Simulation summary

When MgMnO3 (space group R-3) (temperature: 300) is calculated with Boltzmann equation in PET-OMat, on a structure that the potential relaxed and DFT didn't (remark: without scattering by spins), the lattice thermal conductivity κb at 300 K from BTE calculations with an ML potential is 19.65 W/m-K and the lattice thermal conductivity along [001] at 300 K obtained by solving the BTE with MLIP force constants is 14.36 W/m-K.
When Ru2TaIn (space group Fm-3m) (temperature: 300) is calculated with Boltzmann equation in PET-MAD, on a structure that the potential relaxed and DFT didn't (remark: without scattering by electrons), the lattice thermal conductivity κb at 300 K from BTE calculations with an ML potential is 19.52 W/m-K and the lattice thermal conductivity along [001] at 300 K obtained by solving the BTE with MLIP force constants is 19.52 W/m-K.
We ran Boltzmann equation in PET-OMat, on a structure that the potential relaxed and DFT didn't on FeAl(BO3)2 (space group R-3) (temperature: 300, grain: 20) (remark: without scattering by spins) and found that its lattice thermal conductivity κb at 300 K from BTE calculations with an ML potential is 19.15 W/m-K, its lattice thermal conductivity along [001] at 300 K obtained by solving the BTE with MLIP force constants is 17.69 W/m-K and its direction-averaged κL for 20 nm grains at 300 K from the phonon BTE with an MLIP is 7.17 W/m-K.
When Ni2(AsO4)F (space group Cc) (temperature: 300) is calculated with Boltzmann equation in PET-OMat, on a structure that the potential relaxed and DFT didn't (remark: without scattering by spins), the lattice thermal conductivity κb at 300 K from BTE calculations with an ML potential is 3.91 W/m-K and the lattice thermal conductivity along [001] at 300 K obtained by solving the BTE with MLIP force constants is 3.61 W/m-K.